Computed values

ωB97X-D3(BJ) gives gaseous BCl2(StBu)⁺ (doublet, cation of: (tert-butanethiolato)dichloroborane) a Hirshfeld charge q(B) of 0.17 e, a Hirshfeld charge per Cl atom of 0.06 e, a Hirshfeld charge on the tert-butanethiolato ligand of 0.71 e, a B Hirshfeld spin population of 0.02, a Hirshfeld spin population on each Cl atom of 0.03 and a Hirshfeld spin population on the tert-butanethiolato ligand of 0.91.

ωB97X-D3(BJ) predicts that gaseous BBr3⁺ (doublet, cation of: boron tribromide) has a Hirshfeld charge q(B) of 0.15 e, a least positive Hirshfeld partial charge among the bromine atoms of 0.18 e, a highest Hirshfeld charge on any Br atom of 0.34 e, a B Hirshfeld spin population of 0.02, a lowest Hirshfeld spin population among the bromine atoms of 0.00 and a maximum Hirshfeld net spin (α − β) at any one bromine centre of 0.49.

ωB97X-D3(BJ) predicts that gaseous B(CO)⁺ (singlet, cation of: carbonylboron) has a Hirshfeld charge q(B) of 0.65 e and a Hirshfeld (stockholder) charge of bound CO of 0.35 e.

ωB97X-D3(BJ) gives gaseous BCpCl2⁻ (doublet, anion of: dichloro(cyclopentadienyl)borane) a Hirshfeld charge q(B) of 0.03 e, a charge on the Cp moiety from Hirshfeld population analysis of -0.56 e, a least positive Hirshfeld partial charge among the chlorine atoms of -0.25 e, a highest Hirshfeld charge on any Cl atom of -0.22 e, a B Hirshfeld spin population of 0.14 and a Hirshfeld spin population on the Cp ligand of 0.81.

ωB97X-D3(BJ) predicts that gaseous BH(OMe)⁺ (singlet, cation of: hydrido(methoxo)boron) has a Hirshfeld charge q(B) of 0.59 e, a Hirshfeld partial charge on the terminal hydrogen bound to the central boron of 0.09 e and a Hirshfeld fragment charge of CH3O of 0.32 e.

ωB97X-D3(BJ) predicts that gaseous BH(NH3)⁻ (doublet, in loosely held pieces, anion of: amminehydridoboron) (remark: the ion is at best metastable) has a Hirshfeld charge q(B) of -0.65 e and a B Hirshfeld spin population of 0.91.

ωB97X-D3(BJ) predicts that gaseous BF3(NH3)⁺ (doublet, in loosely held pieces, cation of: amminetrifluoroboron) has a Hirshfeld charge q(B) of 0.47 e, a least positive Hirshfeld partial charge among the fluorine atoms of -0.13 e, a highest Hirshfeld charge on any F atom of -0.11 e, a B Hirshfeld spin population of 0.00 and a Hirshfeld spin population on each F atom of 0.00.

ωB97X-D3(BJ) gives gaseous B(SH)⁻ (doublet, anion of: (sulfanyl)boron) a Hirshfeld charge q(B) of -0.64 e, a hydrosulphide ligand charge (Hirshfeld) of -0.36 e, a B Hirshfeld spin population of 0.72 and a Hirshfeld spin population on the sulfanyl ligand of 0.28.